Simulation summary

According to r2SCAN meta-GGA, Zn2SnGeAs4 [I-4] has a bulk modulus K of 66 GPa. According to r2SCAN+U, VMg₃O₄ [R3̄m] has a bulk modulus K of 171 GPa.